β-Ga<sub>2</sub>O<sub>3</sub>/β-AlGaO<sub>3</sub> heterojunction grown on β-Ga<sub>2</sub>O<sub>3</sub>(−201) | a dielectric-dependent hybrid + spin-orbit coupling (remark: this method failed a lab check: barrier for holes) | hole barrier from the first layer into the second 0.154 eV